Simulation summary

amorphous SiO2 slab bearing 4.1 OH per square nanometer of surface, band of the Si-O stretch of O bonded to Ru and Si (one mode per cell) at the reacting site before the step O-H* + O-Ru(C5H5)* → (O)2Ru* + CpH (earlier: RuCp2 binds at O-H and loses Cp as CpH), 1.5 nm² cell by rev-vdW-DF2 (remark: one small patch, and a learned potential made the glass) => mean internuclear distance r of the bonds taking part in the stretch 1.590 Å
bare Al(111), band of the antisymmetric C-H stretch of CH3 bonded to C (4 modes per cell) at the reacting site after the step Ru(dmbd)(CO)3 → Ru(dmbd)(CO)2* + CO* (dmbd = 2,3-dimethylbutadiene), 1.1 nm² cell by r²SCAN+rVV10 (remark: the product may have lower forms) => mean internuclear distance r of the bonds taking part in the stretch 1.093 Å, longitudinal Cartesian force constant between the bonded atoms 29.8 eV/Å²
amorphous InGaZnO4 with 6.9 OH per nm², band of the O-H stretch of hydrogen-bonded OH bonded to In and Zn (one mode per cell) at the reacting site before the step O-H* + O-SiH2(NHtBu)* → (O)2SiH2* + tBuNH2 (earlier: SiH2(NHtBu)2 binds at O-H and loses NHtBu as tBuNH2), 1.2 nm² cell by PBEsol (remark: one small patch, and a learned potential made the glass) => mean internuclear distance r of the bonds taking part in the stretch 0.987 Å
(10-10) face of beta-Si3N4 carrying 4.5 NH2 sites and 4.5 NH sites per nm², band of the symmetric N-H stretch of weakly hydrogen-bonded NH2 bonded to Si (one mode per cell) at the reacting site after the step N-H* + Hf(NMe2)4 → N-Hf(NMe2)3* + HNMe2, 1.3 nm² cell by r²SCAN+rVV10 (remark: the product may have lower forms) => mean internuclear distance r of the bonds taking part in the stretch 1.017 Å, longitudinal Cartesian force constant between the bonded atoms 39.6 eV/Å², d_HB(H···N) 2.22 Å
clean Ir(111), band of the symmetric C-H stretch of CH3 bonded to Al and Ir (one mode per cell) at the reacting site before the step Cl* + AlMe2* → AlMe2Cl (earlier: AlMe2Cl monomer dissociates at its bond to Cl), 1.0 nm² cell by r²SCAN+rVV10 => mean internuclear distance r of the bonds taking part in the stretch 1.100 Å, longitudinal Cartesian force constant between the bonded atoms 28.5 eV/Å²
clean Mo(110), band of the O-C stretch of CH2 bonded to two Mo and O (one mode per cell) at the reacting site after the step OMe* → H2C=O* + H* (earlier: OMe is adsorbed alone), 1.1 nm² cell by r²SCAN+rVV10 (remark: the product may have lower forms) => mean internuclear distance r of the bonds taking part in the stretch 1.429 Å, longitudinal Cartesian force constant between the bonded atoms 16.4 eV/Å², contribution of the assigned motion to the band 80 %
bare (100) surface of MgO, band of the symmetric C-H stretch of CH3 bonded to Si (2 modes per cell) at the reacting site after the step SiMe3(NMe2) → SiMe3* + NMe2*, 1.4 nm² cell by HSE06-D3(BJ) (remark: the product may have lower forms) => mean internuclear distance r of the bonds taking part in the stretch 1.093 Å
clean Ru(0001), band of the symmetric Ru-C stretch of CH bonded to two C and Ru (mixed with the skeletal bend at CH bonded to two C and Ru; one mode per cell) at the reacting site before the step C5H5* → C5H4* + H* (earlier: Cp is adsorbed alone), 1.0 nm² cell by rev-vdW-DF2 => mean internuclear distance r of the bonds taking part in the stretch 2.284 Å